Simulation summary

Formula & Case & Functional & Remark & Result \\
\hline
amorphous InGaO_x (In/Ga = 1/5) & Ga atom (bonded to 4 O at 1.84 to 1.89 Å) (the lower in coupling of 2 such), defect-free, melt-quenched sample 1 & r2SCAN with semicore states & such values missed their lab check; a learned potential made the glass & ⁷¹Ga quadrupole coupling constant (C_Q) -3.9 MHz \\
non-crystalline InGaZnO4 formed by cooling at 270 kelvin per picosecond & Ga atom (bonded to 4 O; 3.23 Å from the defect) at an O vacancy holding one H (charge -1; as H on metal; the missing O was bonded to 2 In and 2 Zn; nearest metals Zn at 1.7 Å, Zn at 1.9 Å, In at 2.7 Å, In at 2.7 Å and Ga at 3.2 Å) & HSE06 on r2SCAN geometries & such values missed their lab check; a learned potential made the glass; metals trap two of the electrons, and in HSE06 such forms are almost never as stable as charge +1; includes a lasting rearrangement of the glass & ⁷¹Ga quadrupole coupling constant (C_Q) 27.0 MHz \\
amorphous In-Ga-Zn oxide (In:Ga:Zn = 4:2:3) & Ga atom (bonded to 5 O; 3.56 Å from the defect) at interstitial H (charge -1; as H on metal; nearest metals Zn at 1.6 Å, Zn at 2.0 Å, Ga at 2.5 Å, In at 3.2 Å and In at 3.2 Å) & HSE06 on r2SCAN geometries & such values missed their lab check; a learned potential made the glass; usually not the lowest form at this charge; the sign means little, as η is near 1 & ⁷¹Ga quadrupole coupling constant (C_Q) -6.2 MHz \\
amorphous mixed oxide of indium, gallium and zinc in the atomic proportions 1:3:2 & Ga atom (bonded to 4 O at 1.83 to 1.86 Å) (the lower in coupling of 2 such), defect-free, melt-quenched sample 2 & LAK on r2SCAN geometries & such values missed their lab check; a learned potential made the glass & ⁷¹Ga quadrupole coupling constant (C_Q) -6.6 MHz \\
amorphous mixed oxide of indium, gallium and zinc in the atomic proportions 2:2:1 & Ga atom (bonded to 4 O at 1.83 to 1.88 Å) (the lower in coupling of 2 such), defect-free, melt-quenched sample 1 & HSE06 on r2SCAN geometries & such values missed their lab check; a learned potential made the glass & ⁷¹Ga quadrupole coupling constant (C_Q) -18.9 MHz \\
amorphous mixed oxide of indium, gallium and zinc in the atomic proportions 10:1:1 & Ga atom (bonded to 5 O at 1.83 to 2.11 Å), defect-free, melt-quenched sample 2 & r2SCAN with semicore states & such values missed their lab check; a learned potential made the glass & ⁷¹Ga quadrupole coupling constant (C_Q) 17.5 MHz \\
Ga2O3 (amorphous) & Ga atom (bonded to 5 O; 3.78 Å from the defect) at an O vacancy holding two H (charge +2; as one H on metal and a hydroxyl; the missing O was bonded to 3 Ga; nearest metals Ga at 1.8 Å, Ga at 1.9 Å, Ga at 2.2 Å, Ga at 2.8 Å and Ga at 2.9 Å) & HSE06 on r2SCAN geometries & such values missed their lab check; a learned potential made the glass & ⁷¹Ga quadrupole coupling constant (C_Q) -19.2 MHz \\
amorphous InGaO_x (In/Ga = 3/1) & Ga atom (bonded to 4 O at 1.82 to 1.86 Å) (the higher in coupling of 2 such), defect-free, melt-quenched sample 4 & r2SCAN with semicore states & such values missed their lab check; a learned potential made the glass & ⁷¹Ga quadrupole coupling constant (C_Q) 15.5 MHz \\
amorphous InGaO_x (In/Ga = 1/1) & Ga atom (bonded to 4 O; 3.48 Å from the defect) at an O vacancy holding two H (charge +2; as one H on metal and a hydroxyl; the missing O was bonded to 1 In and 2 Ga; nearest metals In at 2.0 Å, Ga at 2.2 Å, Ga at 2.2 Å, Ga at 3.2 Å and In at 3.3 Å) & LAK on r2SCAN geometries & such values missed their lab check; a learned potential made the glass; the structure isn't a minimum in HSE06 & ⁷¹Ga quadrupole coupling constant (C_Q) -18.9 MHz \\
amorphous In-Ga-Zn oxide (In:Ga:Zn = 1:2:1) & Ga atom (bonded to 4 O; 3.72 Å from the defect) at an O vacancy holding one H (charge +1; as H on metal; the missing O was bonded to 1 In, 1 Ga and 1 Zn; nearest metals Ga at 1.7 Å, Zn at 1.9 Å, In at 2.9 Å, Zn at 3.5 Å and Ga at 3.5 Å) & LAK on r2SCAN geometries & such values missed their lab check; a learned potential made the glass; includes a lasting rearrangement of the glass & ⁷¹Ga quadrupole coupling constant (C_Q) -13.7 MHz \\
amorphous mixed oxide of indium, gallium and zinc in the atomic proportions 3:1:2 & Ga atom (bonded to 5 O; to 4 O without the defect; 3.86 Å from the defect) at interstitial H (charge -1; as a hydroxyl; nearest metals Ga at 2.4 Å, In at 2.6 Å, Zn at 2.7 Å, In at 2.7 Å and In at 2.9 Å) & HSE06 on r2SCAN geometries & such values missed their lab check; a learned potential made the glass; metals trap two of the electrons, and in HSE06 such forms are almost never as stable as charge +1; includes a lasting rearrangement of the glass & ⁷¹Ga quadrupole coupling constant (C_Q) 10.7 MHz \\
amorphous GaZnO_x (Ga/Zn = 1/1) & Ga atom (bonded to 4 O at 1.83 to 1.86 Å), defect-free, melt-quenched sample 1 & r²SCAN & such values missed their lab check; a learned potential made the glass & ⁷¹Ga quadrupole coupling constant (C_Q) 10.8 MHz; electric-field-gradient (EFG) asymmetry η 0.71 \\
amorphous InGaO_x (In/Ga = 1/2) & Ga atom (bonded to 4 O at 1.83 to 1.98 Å), defect-free, melt-quenched sample 2 & r²SCAN & such values missed their lab check; a learned potential made the glass & ⁷¹Ga quadrupole coupling constant (C_Q) 28.1 MHz; electric-field-gradient (EFG) asymmetry η 0.26 \\
amorphous GaZnO_x (Ga/Zn = 2/1) & Ga atom (neighbours O at 1.84, 1.85, 1.89, 1.95 and 2.28 Å; nearest metal Ga at 2.90 Å; 2.37 Å from the defect) at interstitial H (charge +1; as a hydroxyl; nearest metals Ga at 2.4 Å, Zn at 2.5 Å, Zn at 2.5 Å, Ga at 2.7 Å and Ga at 2.8 Å) & LAK on r2SCAN geometries & such values missed their lab check; a learned potential made the glass; the sign means little, as η is near 1 & ⁷¹Ga quadrupole coupling constant (C_Q) -17.0 MHz; electric-field-gradient (EFG) asymmetry η 0.96 \\
amorphous InGaO_x (In/Ga = 2/1) & Ga atom (with a share of the trapped electrons; neighbours O at 1.86, 1.91 and 1.96 Å; nearest metal In at 3.05 Å; 1.78 Å from the defect) at an O vacancy (charge 0; the missing O was bonded to 1 In and 2 Ga; nearest metals In at 1.7 Å, Ga at 1.8 Å, Ga at 2.5 Å, Ga at 3.3 Å and In at 3.4 Å) & r²SCAN & such values missed their lab check; a learned potential made the glass; includes a lasting rearrangement of the glass & ⁷¹Ga quadrupole coupling constant (C_Q) -12.8 MHz; electric-field-gradient (EFG) asymmetry η 0.59 \\
amorphous mixed oxide of indium, gallium and zinc in the atomic proportions 2:3:1 & Ga atom (bonded to 4 O; 3.69 Å from the defect) at an O vacancy (charge +2; the missing O was bonded to 1 In and 2 Ga; nearest metals In at 2.2 Å, Ga at 2.2 Å, Ga at 2.3 Å, In at 3.4 Å and Zn at 3.4 Å) & r²SCAN & such values missed their lab check; a learned potential made the glass & ⁷¹Ga quadrupole coupling constant (C_Q) -26.7 MHz; electric-field-gradient (EFG) asymmetry η 0.51 \\
amorphous In-Ga-Zn oxide (In:Ga:Zn = 1:4:1) & Ga atom (bonded to 4 O; to 5 O without the defect; 1.72 Å from the defect) at an O vacancy (charge 0; the missing O was bonded to 1 In and 2 Ga; nearest metals Ga at 1.6 Å, Ga at 1.7 Å, In at 2.0 Å, Ga at 3.0 Å and Ga at 3.3 Å) & LAK on r2SCAN geometries & such values missed their lab check; a learned potential made the glass & ⁷¹Ga quadrupole coupling constant (C_Q) -8.4 MHz \\
amorphous mixed oxide of indium, gallium and zinc in the atomic proportions 3:2:1 & Ga atom (bonded to 4 O; 2.60 Å from the defect) at an O vacancy (charge +2; the missing O was bonded to 2 In and 1 Ga; nearest metals In at 2.0 Å, In at 2.4 Å, Ga at 2.6 Å, Ga at 3.0 Å and Ga at 3.4 Å) & r²SCAN & such values missed their lab check; a learned potential made the glass & ⁷¹Ga quadrupole coupling constant (C_Q) 22.3 MHz; electric-field-gradient (EFG) asymmetry η 0.56 \\